First-principles data

Task: estimate the DFT (r2SCAN) result for a (100)-oriented surface of AgPd2Ti2 in P4/mbm (11.1-Å-thick slab).
Answer: surface energy 1.98 J/m²

Task: estimate the SG4 result for a (10-10)-oriented surface of Sn2AlPd6 in P-62m (12.1-Å-thick slab) (remark: doubtful: it includes the strain energy of another functional's geometry).
Answer: surface energy 1.45 J/m²

Q: What does hybrid DFT (HSE06) give for a (001)-oriented surface of VK2Br6 in C2/m (17.8-Å-thick slab)?
A: The surface energy is 0.05 J/m².

Q: What does DFT-PBEsol give for a (11-20)-oriented surface of ordered In0.5Al0.5P0.25As0.75 in P3m1 (10.3-Å-thick slab)?
A: The surface energy is 0.54 J/m².

Q: What does DFT (LDA) give for a (100)-oriented surface of CoMn in Pmma (11.6-Å-thick slab) (remark: doubtful: it includes the strain energy of another functional's geometry)?
A: The surface energy is 3.48 J/m².

Task: estimate the DFT (r2SCAN) result for a (100)-oriented surface of CdCaBaPAs in Cmc21 (8.7-Å-thick slab).
Answer: surface energy 0.89 J/m²

Q: What does DFT (r2SCAN) give for a (11-20)-oriented surface of Ni2CoTi2Si4 in P3m1 (5.8-Å-thick slab)?
A: The surface energy is 2.16 J/m².

Q: What does HISS give for a (10-10)-oriented surface of SnNiLa3 in P63/mmc (6.4-Å-thick slab) (remark: doubtful: it includes the strain energy of another functional's geometry)?
A: The surface energy is 0.63 J/m².